Q: What does DFT (r2SCAN) give for CdMg₅Te₆ (space group C2) (+1% uniaxial strain along [010])?
A: The computed VBM–CBM gap is 0.85 eV.

Task: estimate the DFT (r2SCAN) result for RuPtNi₂Al₈ (space group C2).
Answer: electronic density of states near the Fermi level (within about 0.4 eV) 0.415 states/eV per atom

Q: What does DFT (LDA) give for Cr₂OSBr₂ (space group Pmm2)?
A: The largest on-site spin moment is 3.213 μ_B.

Task: estimate the DFT-PBEsol result for ordered Sc₀.₅Al₀.₅N (space group P3m1) (+1.5% uniaxial strain along [0001]).
Answer: E_strained − E_unstrained 0.791 meV atom⁻¹ and stress along the uniaxial loading direction (positive for tension) 1.446 GPa